Q: What does PBEsol give for SiO2: α-quartz with 1 O and 1 P added, and 1 Si removed, in charge state +1, structure 561fae?
A: The energy relative to the initial configuration is -2.22 eV.

Task: estimate the PBEsol result for WSe2: monolayer WSe2 with 3 Si added and 2 Se removed, structure c24371.
Answer: energy relative to the initial configuration -1.51 eV

Q: What does PBEsol give for Si: silicon with 1 C, 2 N and 1 H added, and 1 Si removed, in charge state +1, structure 63320a?
A: The energy relative to the initial configuration is -2.71 eV.

Task: estimate the DFT-r2SCAN result for GaN: GaN with 2 C added and 1 N removed, structure 0486e9.
Answer: energy relative to the initial configuration -0.45 eV